DFT results

With revTPSS, we obtain for orthorhombic O8Ti3V (Immm, #71) (+1% strain applied along the [010] axis) (remark: doubtful) an electronic density of states near the Fermi level (within about 0.4 eV) of 0.260 states/eV per atom and a degree of spin polarisation around EF of 94.77 %.

With PBEsol, we obtain for hexagonal GeIr3LaSi (P6/mmm, #191) (under biaxial strain of -1.5% in the (0001) plane) (remark: doubtful) an electronic density of states near the Fermi level (within about 0.4 eV) of 0.302 states/eV per atom.

Calculations on tetragonal ordered W0.5Mo0.5O2 (P-421m, #113) with PBEsol yield an electronic density of states near the Fermi level (within about 0.4 eV) of 0.262 states/eV per atom.

Calculations on TaTi2C2Si (P3m1) (+1.5% shear strain between [1-100] and [11-20]) with PBEsol (remark: doubtful: the average over energy may be far from the value at the Fermi level itself, and can even change the other way) yield an electronic density of states near the Fermi level (within about 0.4 eV) of 0.327 states/eV per atom.

Calculations on monoclinic As2Cl2NbV (P2/m, #10) with r2SCAN (remark: doubtful: the average over energy may be far from the value at the Fermi level itself, and can even change the other way) yield an electronic density of states near the Fermi level (within about 0.4 eV) of 0.336 states/eV per atom.

Calculations on ReMo3S8 (P-6m2) with LDA yield an electronic density of states near the Fermi level (within about 0.4 eV) of 0.254 states/eV per atom.

Calculations on monoclinic Ir6MoTi5 (Pm, #6) (under biaxial strain of +0.75% in the (010) plane) with PBEsol yield an electronic density of states near the Fermi level (within about 0.4 eV) of 0.728 states/eV per atom, a strain energy of 1.960 meV/atom and a ⟨σ∥⟩ (tension positive) of 2.769 GPa.

With r2SCAN, we obtain for hexagonal N6Nb5Zr (P-6m2, #187) an electronic density of states near the Fermi level (within about 0.4 eV) of 0.236 states/eV per atom.

With PBEsol, we obtain for Sn4Si4C5Ge3 (Pm) (-2.25% biaxial strain in the (100) plane, other dimensions held) an electronic density of states near the Fermi level (within about 0.4 eV) of 0.157 states/eV per atom, a strain energy of 14.96 meV/atom and a ⟨σ∥⟩ (tension positive) of -6.664 GPa.

With WC, we obtain for hexagonal Mo2Ni3P (P63/mmc, #194) (-2.25% biaxial strain in (10-10), no Poisson relaxation) an electronic density of states near the Fermi level (within about 0.4 eV) of 0.793 states/eV per atom.

With r2SCAN, we obtain for monoclinic Au10CdSn (C2, #5) (under biaxial strain of +1.5% in the (001) plane) an electronic density of states near the Fermi level (within about 0.4 eV) of 0.266 states/eV per atom.

Calculations on orthorhombic AuSn2 (Pbca, #61) (under biaxial strain of -0.75% in the (001) plane) with SCAN yield an electronic density of states near the Fermi level (within about 0.4 eV) of 0.359 states/eV per atom.

Calculations on tetragonal HfO8Ti2V (P-4m2, #115) with PBEsol yield an electronic density of states near the Fermi level (within about 0.4 eV) of 0.255 states/eV per atom, a degree of spin polarisation around EF of 79.45 % and a highest spin moment of any atom of 0.862 μB.

Calculations on HfV2TiSi8 (Cm) (+1% biaxial strain in the (001) plane, other dimensions held) with LDA yield an electronic density of states near the Fermi level (within about 0.4 eV) of 0.490 states/eV per atom.

With PBEsol, we obtain for alpha-Si3Ta5 (under biaxial strain of +1.6% in the (001) plane) an electronic density of states near the Fermi level (within about 0.4 eV) of 0.383 states/eV per atom, a strain energy of 10.56 meV/atom and a ⟨σ∥⟩ (tension positive) of 6.654 GPa.

Calculations on Mn5Si3-type Si3V5 with RPBE (remark: doubtful: the average over energy may be far from the value at the Fermi level itself, and can even change the other way) yield an electronic density of states near the Fermi level (within about 0.4 eV) of 0.911 states/eV per atom.

With LDA, we obtain for monoclinic Mo3S5TaTe3 (Pm, #6) (+1.6% strain applied along the [100] axis) an electronic density of states near the Fermi level (within about 0.4 eV) of 0.306 states/eV per atom.

Calculations on E-phase NiSiTi (under biaxial strain of -2% in the (001) plane) with r2SCAN yield an electronic density of states near the Fermi level (within about 0.4 eV) of 0.460 states/eV per atom.

With r2SCAN, we obtain for Co3PdB2 (Fmm2) (no spin) (remark: doubtful) an electronic density of states near the Fermi level (within about 0.4 eV) of 1.234 states/eV per atom.

Calculations on rhombohedral C5Ti8 (R-3m, #166) (under biaxial strain of -3.6% in the (0001) plane) with RPBE yield an electronic density of states near the Fermi level (within about 0.4 eV) of 0.514 states/eV per atom.

Calculations on hexagonal MoTe8Ti2W (P-6m2, #187) (-0.8% strain applied along the [1-100] axis) with rev-vdW-DF2 yield an electronic density of states near the Fermi level (within about 0.4 eV) of 0.431 states/eV per atom, a strain energy of 0.460 meV/atom and a uniaxial stress (tension positive) of -0.629 GPa.

Calculations on tetragonal O4TaV (P-421m, #113) (lattice parameters set to TaNbO4 values) with PBEsol yield an electronic density of states near the Fermi level (within about 0.4 eV) of 0.372 states/eV per atom, a degree of spin polarisation around EF of 89.45 % and a highest spin moment of any atom of 1.725 μB.

Calculations on hexagonal Ga4Ti5 (P63/mcm, #193) (+2% strain applied along the [0001] axis) with r2SCAN yield an electronic density of states near the Fermi level (within about 0.4 eV) of 1.001 states/eV per atom, a strain energy of 3.358 meV/atom and a uniaxial stress (tension positive) of 3.640 GPa.

Calculations on orthorhombic ordered Ta0.5Nb0.5O2 (Pmmm, #47) (uniaxial ε_[010] = +1%, ε⊥ = 0) with rev-vdW-DF2 yield an electronic density of states near the Fermi level (within about 0.4 eV) of 0.414 states/eV per atom.